Calculated properties

DFT-LDA predicts that Cu2ZnI4 (I-42m) has a bulk modulus B0 of 28 GPa.
PET-MAD-S 1.6 (machine-learned potential) gives hexagonal CaSb (P63/mmc, #194) a formation energy of -1.08 eV atom⁻¹.
HSE predicts that triclinic Be4ZnCdSe6 (P1, #1) has an atomic volume of 19.6 Å^3/atom.
mTASK predicts that trigonal BaSr2HfSn2O9 (P3m1, #156) (remark: doubtful) has a hole conductivity effective mass (directional harmonic mean) of 1.184 mₑ.
SevenNet-l3i5 (machine-learned potential) predicts that tetragonal In2Ga3Sb5 (I-4m2, #119) has a lowest optical-branch frequency at the BZ center (negative for an imaginary mode) of 30.34 cm^-1.
r²SCAN predicts that tetragonal Sr2CaAg (P4mm, #99) has a mean density of states in a window of roughly ±0.2 eV centred on EF of 0.928 states/eV per atom, a Drude plasma energy ħω_p averaged over directions of 3.418 eV, a ħω_p,ab of 3.243 eV, a c-axis Drude plasma frequency of 3.746 eV, a ρ × λ (directional average) of 23.76 10⁻¹⁶ Ω m² and a ρ0λ within the basal plane of 25.09 10⁻¹⁶ Ω m².
GGA-PBEsol predicts that rhombohedral Sn2GePb5 (R3m, #160) has a lowest optical-branch frequency at the BZ center (negative for an imaginary mode) of 14.80 cm^-1.
vdW-DF-cx gives trigonal RbK3Na2As2 (P3m1, #156) ([11-20] axis strained uniaxially by -2%) a calculated VBM–CBM gap of 0.28 eV.
PBEsol0 gives Ag2HgSnS2Se2 (Fmm2) (+1.2% biaxial strain in the (001) plane) a calculated Eg^dir of 1.093 eV.
GGA-PBEsol gives Na3Au2Br (P4/mmm) a formation energy of -0.57 eV atom⁻¹.
r²SCAN gives monoclinic Ca2HfTaN4 (P2/m, #10) a mean density of states in a window of roughly ±0.2 eV centred on EF of 0.187 states/eV per atom.
r²SCAN+rVV10 predicts that rhombohedral MgCd2Zn2O5 (R3m, #160) (under biaxial strain of -1% in the (10-10) plane) has a total energy per atom referenced to zero strain of 1.386 meV/atom and a ⟨σ∥⟩ (tension positive) of -1.643 GPa.
HSE gives AlGa3S4 (C2) (remark: without LO-TO splitting) a highest optical phonon frequency at Γ of 438 cm^-1.
r²SCAN+SOC predicts that monoclinic Au4SnSiS6 (Cm, #8) (remark: doubtful) has an average electron effective mass of 0.76 mₑ.
PET-MAD-S 1.6 (machine-learned potential) gives rhombohedral PdSnF6 (R-3, #148) (under biaxial strain of +1.5% in the (0001) plane) (remark: without LO-TO splitting) a highest optical phonon frequency at Γ of 527 cm^-1.
r²SCAN+rVV10 predicts that Ti3TaSe6Te2 (P2/m) has a lowest optical-branch frequency at the BZ center (negative for an imaginary mode) of 25.68 cm^-1.
r²SCAN+D3(BJ) predicts that black P (Cmce, #64) (-2.25% strain along [100], no Poisson relaxation) has a mean density of states in a window of roughly ±0.2 eV centred on EF of 0.020 states/eV per atom, a total energy per atom referenced to zero strain of 6.805 meV/atom and a stress along the uniaxial loading direction (positive for tension) of -5.116 GPa.
AM05 gives monoclinic Ti2TaW5 (C2/m, #12) (under biaxial strain of +4.5% in the (001) plane) a mean density of states in a window of roughly ±0.2 eV centred on EF of 0.826 states/eV per atom.
r²SCAN gives LaZn2GaAl (Imm2) a bulk modulus B0 of 80 GPa.
r²SCAN gives CoNi2Cu (P4/mmm) a density of 9.251 g/cm3, a ⟨dNN⟩ of 2.453 Å, a unit-cell parameter a of 2.483 Å, a unit-cell parameter c of 6.982 Å and a mean distance between the nickel site and the 12 closest atoms of 2.478 Å.
HSE predicts that monoclinic Pb4Te2BrCl3 (Cm, #8) has a calculated VBM–CBM gap of 2.36 eV.
GGA-PBEsol predicts that monoclinic BaSr2Ca3Mg6 (C2/m, #12) has a mean bond length at the Ba site for 14-fold coordination of 3.756 Å and a mean bond length at the Sr site for 14-fold coordination of 3.739 Å.
r²SCAN+rVV10 gives hexagonal TiWSe2Te2 (P-6m2, #187) (with the lattice vectors of NbWSe2Te2) a mean density of states in a window of roughly ±0.2 eV centred on EF of 0.311 states/eV per atom.
HSE gives tetragonal MoRh2Cu (I4/mmm, #139) (remark: without LO-TO splitting) a highest optical phonon frequency at Γ of 232 cm^-1.